Simulation summary

Within LDA, Sn2Ge2RuP4 (space group P1) (remark: doubtful: it includes the strain energy of another functional's geometry) is found to have a mixing energy relative to Ge4RuP4 and Sn4RuP4 in the P1 structure of 32.23 meV per atom.